{"compound": "ordered Hf₀.₅Zr₀.₅O₂", "space_group": "Pc", "system": "defect pair of N replacing O and Sr replacing Hf (N(O)–Sr(Hf)), ordered alloy, lowest-energy configuration for each charge state", "method": "HSE06", "remark": "the supercell may bias an open shell's anisotropy; not checked against measurements", "rate of change of the formation energy with equibiaxial tensile strain in (001), charge +2, Fermi level at the top of the valence band [meV/%]": -272, "formation energy strain slope, uniaxial tension ∥ [100], q = +2, EF − E_VBM = 0 [meV/%]": -178}
{"compound": "α-quartz SiO₂", "space_group": "P3₂21", "system": "defect pair of C replacing O and Ge replacing Si (C(O)–Ge(Si)), ground-state configuration in each charge state", "method": "r2SCAN", "remark": "the supercell may bias an open shell's anisotropy; not checked against measurements", "rate of change of formation energy with (001) in-plane biaxial tensile strain at charge 0 [meV/%]": -56, "dE_f/dε for uniaxial stress ∥ [100] (ε > 0 in tension, q = 0, min. over orientations) [meV/%]": -58, "strain sensitivity of the defect formation energy under [100] uniaxial tensile stress, signed maximum over orientations (q = 0) [meV/%]": -4}
{"compound": "beta-Si₃N₄", "system": "defect pair of C replacing Si and Ti replacing Si (C(Si)–Ti(Si)), ground-state configuration in each charge state", "method": "r2SCAN", "remark": "the supercell may bias an open shell's anisotropy; not checked against measurements", "rate of change of the formation energy with equibiaxial tensile strain in (001), charge -1, Fermi level at the top of the valence band [meV/%]": -163, "dE_f/dε for uniaxial stress ∥ [100] (ε > 0 in tension, q = -1, EF = E_VBM, min. over orientations) [meV/%]": -174, "upper limit over orientations of the formation energy vs. tensile strain slope, uniaxial stress along [100], charge -1, Fermi energy at the valence band edge [meV/%]": 41}
{"compound": "m-HfO₂", "system": "defect pair of W replacing Hf and Y replacing Hf (W(Hf)–Y(Hf)), ground-state configuration in each charge state", "method": "r2SCAN", "remark": "the supercell may bias an open shell's anisotropy; not checked against measurements", "rate of change of the formation energy with equibiaxial tensile strain in (001), charge -1, Fermi level at the top of the valence band [meV/%]": -112, "formation energy strain slope, uniaxial tension ∥ [100], q = -1, EF − E_VBM = 0 [meV/%]": -75}
{"compound": "corundum (Al₂O₃)", "system": "defect pair of Hf replacing Al and Hf replacing Al (Hf(Al)–Hf(Al)), ground-state configuration in each charge state", "method": "r2SCAN", "remark": "the spin is unsure; the supercell may bias an open shell's anisotropy; not checked against measurements", "rate of change of formation energy with (001) in-plane biaxial tensile strain at charge 0 [meV/%]": -529, "dE_f/dε for uniaxial stress ∥ [100] (ε > 0 in tension, q = 0, min. over orientations) [meV/%]": -228, "strain sensitivity of the defect formation energy under [100] uniaxial tensile stress, signed maximum over orientations (q = 0) [meV/%]": -161}
{"compound": "rhombohedral LaAlO3", "space_group": "R-3c", "system": "N on O's site next to a vacancy of O, in its lowest form at each charge", "method": "DD-r²SCAN", "remark": "rough, as the host's stress is far from linear; the supercell may bias an open shell's anisotropy; not checked against measurements", "rate of change of formation energy with (001) in-plane biaxial tensile strain at charge 0 [meV/%]": -17, "dE_f/dε for uniaxial stress ∥ [100] (ε > 0 in tension, q = 0, min. over orientations) [meV/%]": -60, "strain sensitivity of the defect formation energy under [100] uniaxial tensile stress, signed maximum over orientations (q = 0) [meV/%]": 41}
{"compound": "zircon-type HfSiO₄", "system": "defect pair of a Si-on-Hf antisite and Ti replacing Hf (Si(Hf)–Ti(Hf)), ground-state configuration in each charge state", "method": "r2SCAN", "remark": "the supercell may bias an open shell's anisotropy; not checked against measurements", "rate of change of the formation energy with equibiaxial tensile strain in (001), charge +1, Fermi level at the top of the valence band [meV/%]": 501, "dE_f/dε for uniaxial stress ∥ [100] (ε > 0 in tension, q = +1, EF = E_VBM, min. over orientations) [meV/%]": 214, "upper limit over orientations of the formation energy vs. tensile strain slope, uniaxial stress along [100], charge +1, Fermi energy at the valence band edge [meV/%]": 262}
{"compound": "MgO", "space_group": "Fm-3m", "system": "Sc on Mg's site next to a vacancy of Mg, in its lowest form at each charge", "method": "r2SCAN", "remark": "the supercell may bias an open shell's anisotropy; not checked against measurements", "lowest (most negative or least positive) strain derivative of the formation energy among defect orientations, (001) biaxial tension, charge state +1, Fermi level at the valence band maximum [meV/%]": -65, "maximum dE_f/dε over defect orientations for biaxial tensile strain in the (001) plane, q = +1, EF at the VBM [meV/%]": -59, "dE_f/dε for uniaxial stress ∥ [110] (ε > 0 in tension, q = +1, EF = E_VBM, min. over orientations) [meV/%]": -32, "upper limit over orientations of the formation energy vs. tensile strain slope, uniaxial stress along [110], charge +1, Fermi energy at the valence band edge [meV/%]": -24}
{"compound": "monoclinic ZrO₂", "space_group": "P2₁/c", "system": "defect pair of C replacing O and Cl replacing O (C(O)–Cl(O)), ground-state configuration in each charge state", "method": "r2SCAN", "remark": "the supercell may bias an open shell's anisotropy; unreliable, as a carrier is only weakly bound; not checked against measurements", "rate of change of the formation energy with equibiaxial tensile strain in (001), charge -2, Fermi level at the top of the valence band [meV/%]": -380, "formation energy strain slope, uniaxial tension ∥ [100], q = -2, EF − E_VBM = 0 [meV/%]": -129}
{"compound": "fluorite CaF₂", "system": "defect pair of Na replacing Ca and Na replacing Ca (Na(Ca)–Na(Ca)), ground-state configuration in each charge state", "method": "DD-r²SCAN", "remark": "the spin is unsure; the supercell may bias an open shell's anisotropy; not checked against measurements", "biaxial strain coefficient of the defect formation energy ((001) plane, tensile positive), lowest value over all orientations, charge state 0 [meV/%]": -92, "(dE_f/dε_∥)_max over orientations, (001) biaxial strain, tension positive, q = 0 [meV/%]": 3, "dE_f/dε for uniaxial stress ∥ [110] (ε > 0 in tension, q = 0, min. over orientations) [meV/%]": -45, "strain sensitivity of the defect formation energy under [110] uniaxial tensile stress, signed maximum over orientations (q = 0) [meV/%]": 3}